Computed values

Ti8C4Bi in No. 12 by r²SCAN => interband contribution to ε2 at 0.5 eV 58, interband contribution to ε2 at 0.75 eV 39, interband contribution to ε2 at 1 eV 33, interband contribution to ε2 at 1.25 eV 25, interband contribution to ε2 at 1.5 eV 21, interband contribution to ε2 at 2 eV 15
In5RhYb in No. 123 by r²SCAN => interband contribution to ε2 at 0.5 eV 60, interband contribution to ε2 at 0.75 eV 41, interband contribution to ε2 at 1 eV 34, interband contribution to ε2 at 1.25 eV 34, interband contribution to ε2 at 1.5 eV 31, interband contribution to ε2 at 2 eV 26
PtPd2Ca2 in No. 15 by r²SCAN => interband contribution to ε2 at 0.5 eV 38, interband contribution to ε2 at 0.75 eV 32, interband contribution to ε2 at 1 eV 27, interband contribution to ε2 at 1.25 eV 24, interband contribution to ε2 at 1.5 eV 19, interband contribution to ε2 at 2 eV 14
Zr3Pd4Ge2Si2 in Immm by r²SCAN => interband contribution to ε2 at 3 eV 16, interband contribution to ε2 at 5 eV 9.5
Ga6Ho in No. 125 by r²SCAN => interband contribution to ε2 at 0.5 eV 40, interband contribution to ε2 at 0.75 eV 41, interband contribution to ε2 at 1 eV 39, interband contribution to ε2 at 1.25 eV 44, interband contribution to ε2 at 1.5 eV 48, interband contribution to ε2 at 2 eV 37
Al6AuBa in No. 123 by r²SCAN => interband contribution to ε2 at 0.5 eV 43, interband contribution to ε2 at 0.75 eV 36, interband contribution to ε2 at 1 eV 32, interband contribution to ε2 at 1.25 eV 26, interband contribution to ε2 at 1.5 eV 19, interband contribution to ε2 at 2 eV 22
Sn3Rh4Ca2Ge in No. 115 by r²SCAN => interband contribution to ε2 at 0.5 eV 96, interband contribution to ε2 at 0.75 eV 47, interband contribution to ε2 at 1 eV 39, interband contribution to ε2 at 1.25 eV 27, interband contribution to ε2 at 1.5 eV 23, interband contribution to ε2 at 2 eV 11
Bi5Ag2Ca5 in No. 12 by r²SCAN+rVV10 => interband contribution to ε2 at 3 eV 14, interband contribution to ε2 at 5 eV 6.2
Y6AsSe5 in No. 12 by r²SCAN => interband contribution to ε2 at 3 eV 1.6, interband contribution to ε2 at 5 eV 6.8
Bi2Pd4Ba3As2 in No. 164 by r²SCAN+rVV10 => interband contribution to ε2 at 0.5 eV 15, interband contribution to ε2 at 0.75 eV 27, interband contribution to ε2 at 1 eV 19, interband contribution to ε2 at 1.25 eV 8.5, interband contribution to ε2 at 1.5 eV 9.9, interband contribution to ε2 at 2 eV 9.3
SrIr4In8 in I4/mmm by r²SCAN => interband contribution to ε2 at 0.5 eV 95, interband contribution to ε2 at 0.75 eV 57, interband contribution to ε2 at 1 eV 33, interband contribution to ε2 at 1.25 eV 18, interband contribution to ε2 at 1.5 eV 12, interband contribution to ε2 at 2 eV 7.7
Ni4LaSr in No. 216 by r²SCAN => interband contribution to ε2 at 0.5 eV 32, interband contribution to ε2 at 0.75 eV 39, interband contribution to ε2 at 1 eV 66, interband contribution to ε2 at 1.25 eV 41, interband contribution to ε2 at 1.5 eV 32, interband contribution to ε2 at 2 eV 19
La2PTe in No. 166 by r²SCAN+rVV10 => interband contribution to ε2 at 0.5 eV 10, interband contribution to ε2 at 0.75 eV 3.9, interband contribution to ε2 at 1 eV 11, interband contribution to ε2 at 1.25 eV 3.6, interband contribution to ε2 at 1.5 eV 1.8, interband contribution to ε2 at 2 eV 1.6
In6PdMg5 in No. 71 by r²SCAN => interband contribution to ε2 at 0.5 eV 127, interband contribution to ε2 at 0.75 eV 44, interband contribution to ε2 at 1 eV 25, interband contribution to ε2 at 1.25 eV 25, interband contribution to ε2 at 1.5 eV 31, interband contribution to ε2 at 2 eV 20
Rh2SrB2N in No. 139 by r²SCAN => interband contribution to ε2 at 0.5 eV 3.3, interband contribution to ε2 at 0.75 eV 9.6, interband contribution to ε2 at 1 eV 14, interband contribution to ε2 at 1.25 eV 13, interband contribution to ε2 at 1.5 eV 16, interband contribution to ε2 at 2 eV 14
Sr2Pt4Sn3Bi in P-4m2 by r²SCAN => interband contribution to ε2 at 3 eV 6.4, interband contribution to ε2 at 5 eV 7.6
Cu3Zr in No. 59 by r²SCAN => interband contribution to ε2 at 3 eV 12, interband contribution to ε2 at 5 eV 11
Ru7Zr4As6 in No. 229 by r²SCAN => interband contribution to ε2 at 3 eV 28, interband contribution to ε2 at 5 eV 10
Bi2In3Ag in No. 63 by r²SCAN+rVV10 => interband contribution to ε2 at 3 eV 13, interband contribution to ε2 at 5 eV 2.5
In3Li13 in No. 227 by r²SCAN => interband contribution to ε2 at 3 eV 6.3, interband contribution to ε2 at 5 eV 2.4
Al8Ni3Y3 in No. 12 by r²SCAN => interband contribution to ε2 at 3 eV 17, interband contribution to ε2 at 5 eV 8.5
AuCu3La2 in No. 69 by r²SCAN => interband contribution to ε2 at 3 eV 8.6, interband contribution to ε2 at 5 eV 5.0
Pt3ZrSc2 in No. 65 by r²SCAN => interband contribution to ε2 at 3 eV 3.1, interband contribution to ε2 at 5 eV 18
Ru5NbHf2B2 in No. 127 by r²SCAN => interband contribution to ε2 at 3 eV 27, interband contribution to ε2 at 5 eV 15
ZnNi4Y2P3 in No. 115 by r²SCAN => interband contribution to ε2 at 0.5 eV 72, interband contribution to ε2 at 0.75 eV 30, interband contribution to ε2 at 1 eV 23, interband contribution to ε2 at 1.25 eV 16, interband contribution to ε2 at 1.5 eV 14, interband contribution to ε2 at 2 eV 12
Zr2HfC3 in No. 164 by r²SCAN => interband contribution to ε2 at 0.5 eV 30, interband contribution to ε2 at 0.75 eV 32, interband contribution to ε2 at 1 eV 25, interband contribution to ε2 at 1.25 eV 20, interband contribution to ε2 at 1.5 eV 17, interband contribution to ε2 at 2 eV 15
AuPtSr2 in No. 11 by r²SCAN => interband contribution to ε2 at 3 eV 12, interband contribution to ε2 at 5 eV 4.2
In3Au3Sb in No. 148 by r²SCAN => interband contribution to ε2 at 3 eV 7.7, interband contribution to ε2 at 5 eV 3.4
Ga3PdSc4 in No. 25 by r²SCAN => interband contribution to ε2 at 0.5 eV 80, interband contribution to ε2 at 0.75 eV 46, interband contribution to ε2 at 1 eV 38, interband contribution to ε2 at 1.25 eV 29, interband contribution to ε2 at 1.5 eV 21, interband contribution to ε2 at 2 eV 14
Y6C2Te3Se in No. 12 by r²SCAN => interband contribution to ε2 at 0.5 eV 6.4, interband contribution to ε2 at 0.75 eV 10, interband contribution to ε2 at 1 eV 6.4, interband contribution to ε2 at 1.25 eV 4.6, interband contribution to ε2 at 1.5 eV 2.9, interband contribution to ε2 at 2 eV 7.4
InNi4Ca2As3 in No. 115 by r²SCAN => interband contribution to ε2 at 0.5 eV 49, interband contribution to ε2 at 0.75 eV 31, interband contribution to ε2 at 1 eV 24, interband contribution to ε2 at 1.25 eV 17, interband contribution to ε2 at 1.5 eV 14, interband contribution to ε2 at 2 eV 11
Ba3Ga4Sn4 in Immm by r²SCAN => interband contribution to ε2 at 3 eV 15, interband contribution to ε2 at 5 eV 6.3